Computed values

* MnRu5 (space group Amm2), on the lattice of MnFe5: r2SCAN near-Fermi-level density of states (DOS, window half-width ≈ 0.2 eV) 0.610 states/eV per atom
* Cr7Ge (space group Pm-3): PBEsol bulk modulus B$_{0}$ 261 GPa
* C15 uranium dialuminide: PBEsol magnetic moment per atom 0.74 μB per atom
* C$_{3}$H$_{12}$GaN (space group R3m), under 2 GPa: rVV10 (remark: doubtful) hole effective mass m$_{h}$* harmonically averaged over directions 1.497 m_0
* Hf$_{2}$VS$_{2}$Se$_{4}$ (space group P$\bar{3}$m1), under uniaxial strain of -0.8% in the [0001] direction: PBEsol+DMFT theoretical E$_{gap}$ 0.00 eV
* C10H9NO2 (space group P21), at 2 GPa: HISS theoretical E$_{gap}$ 4.09 eV
* Sr$_{2}$RuAlO$_{6}$ (space group Fm$\bar{3}$m), (001) in-plane biaxial strain of +2%: PBEsol (remark: not the ground state) cell volume per atom 11.6 A^3/atom
* Hg2Zn3Te5 (space group R3m): PET-MAD-S 1.6 (machine-learned potential) bulk modulus B$_{0}$ 43 GPa
* MnFe$_{2}$PdCo$_{2}$ (space group P4mm): r2SCAN crystal density 8.621 g/cm³, average nearest-neighbor distance ⟨d$_{NN}$⟩ 2.492 Å, lattice parameter a 2.894 Å, c 8.988 Å, average distance from the Co site to its 12 nearest neighbors 2.610 Å
* Hf$_{3}$Zr$_{3}$GeSi$_{2}$ (space group P$\bar{6}$2m): r2SCAN near-Fermi-level density of states (DOS, window half-width ≈ 0.2 eV) 0.490 states/eV per atom, arithmetic mean of the Voigt and Reuss shear moduli 77.90 GPa, Hill-averaged Young's modulus 196.2 GPa, elastic modulus C$_{11}$ 240.5 GPa, elastic modulus C$_{12}$ 84.13 GPa, elastic modulus C$_{13}$ 95.49 GPa
* Hf$_{4}$SnS$_{4}$Se$_{6}$ (space group P3m1): r2SCAN+rVV10 cell volume per atom 24.3 A^3/atom
* β-PbO (space group Pbcm), at 1 GPa: DD-RSH-CAM theoretical E$_{gap}$ 3.14 eV [experiment: PbO (β-PbO massicot, orthorhombic, Pbcm) at ambient pressure: band gap = 2.7 eV]
* ZrTaV$_{6}$ (space group Amm2): PBEsol near-Fermi-level density of states (DOS, window half-width ≈ 0.2 eV) 1.582 states/eV per atom
* ScNiPd$_{3}$In (space group R3m), same cell size and shape as GdNiPd$_{3}$In: r2SCAN near-Fermi-level density of states (DOS, window half-width ≈ 0.2 eV) 0.619 states/eV per atom
* Cs$_{2}$LiVI$_{6}$ (space group P$\bar{3}$m1): MS0 near-Fermi-level density of states (DOS, window half-width ≈ 0.2 eV) 0.506 states/eV per atom, spin polarization near the Fermi level 99.96 %, maximum atom-resolved spin moment 2.028 μ_B
* Au2Pb3 (space group P63/mmc), +1% biaxial strain in the (0001) plane: HSE06 cell volume per atom 27.1 A^3/atom
* Sc$_{2}$H$_{2}$ClBr$_{3}$ (space group P3m1): LDA hole effective mass m$_{h}$* harmonically averaged over directions 1.552 m_0
* ZrW$_{2}$CrN$_{2}$ (space group P4mm): r2SCAN near-Fermi-level density of states (DOS, window half-width ≈ 0.2 eV) 0.356 states/eV per atom
* SnIn$_{4}$Te$_{7}$ (space group P$\bar{3}$m1): r2SCAN+rVV10 heat of formation -0.35 eV atom⁻¹
* Ir$_{2}$AlB (space group Cmcm), same cell size and shape as Ir$_{2}$GaB: PBEsol near-Fermi-level density of states (DOS, window half-width ≈ 0.2 eV) 0.257 states/eV per atom
* ordered Ge$_{0.6}$Sn$_{0.4}$Se$_{0.2}$Te$_{0.8}$ (space group Imm2), (001) in-plane biaxial strain of +3%: HSE06 theoretical direct band gap 0.353 eV, strain-induced change in total energy 14.77 meV atom⁻¹, mean in-plane stress σ$_{∥}$ (positive = tensile) 2.668 GPa
* FeCoPt (space group P6$_{3}$/mmc), under 3 GPa: PBEsol magnetic moment per atom 1.61 μB per atom
* YAgAl (space group Imm2): HSE06 Debye temperature from elastic constants 339.7 K
* CdSc$_{2}$SnO$_{6}$ (space group R3): DD-RSH-CAM theoretical E$_{gap}$ 5.24 eV
* AgAlSiS$_{4}$ (space group I$\bar{4}$): MS0 cell volume per atom 22.2 A^3/atom
* LiGe$_{2}$P$_{3}$ (space group Cc): PBEsol effective mass of electrons 0.23 m_0
* Mo$_{2}$CrTaN$_{4}$ (space group P$\bar{3}$m1): PBEsol+DMFT long-time d-shell moment in the paramagnet (maximum over sites) 1.308 μ_B, largest instantaneous d-shell magnetic moment 2.241 μ_B, quasiparticle mass enhancement 1.986
* GeFBr (space group C2/m): rev-vdW-DF2 lattice parameter a 10.45 Å, cell length b 3.856 Å, c 7.254 Å, crystal density 3.991 g/cm³, average nearest-neighbor distance ⟨d$_{NN}$⟩ 2.177 Å, conventional unit-cell parameter β 102.5 degrees
* ordered Cs$_{0.75}$K$_{0.25}$F (space group R3m): r2SCAN heat of formation -2.85 eV atom⁻¹
* C$_{10}$H$_{20}$MgO$_{12}$ (space group P$\bar{1}$), under 1.5 GPa: LDA theoretical direct band gap 2.957 eV
* Mg$_{2}$HfAl (space group P4/mmm): HSEsol (remark: without LO-TO splitting) highest optical phonon frequency at Γ 312 1/cm
* CaTaNO2 (space group Imma): PBEsol heat of formation -2.42 eV atom⁻¹